Q: What does r2SCAN+U give for Cr5Sr9O18 (space group Cmc2_1)?
A: The calculated direct band gap is 0.51 eV.

Task: estimate the hybrid DFT (HSE06) result for ReLuRa2O6 (space group Fm-3m).
Answer: calculated direct band gap 0.79 eV